Simulation summary

formula & space group & system & functional & DOS within ~0.2 eV of E$_F$ [states/eV per atom] & ΔE vs. the undeformed cell [meV atom⁻¹] & mean in-plane stress σ$_∥$ (positive = tensile) [GPa] \\
\hline
ordered Ba$_{0.5}$Sr$_{0.5}$RhO$_3$ & P3m1 & +3.6% (0001) biaxial strain, out-of-plane dimension fixed & DFT-PBEsol & 0.606 & 14.84 & 4.586 \\